Simulation summary

We ran DFT (r2SCAN) on Ag2Cr3NbS8 [P2/m] and found that its mean Bader basin volume (Ag) is 19.1 Å³, its mean Bader basin volume (Cr) is 9.5 Å³, its mean Bader basin volume (Nb) is 11.7 Å³ and its mean Bader basin volume (S) is 24.2 Å³.

We ran DFT (r2SCAN) on tetragonal Ag2AuVS4 [#121] and found that its volume is 21.9 Å³ per atom.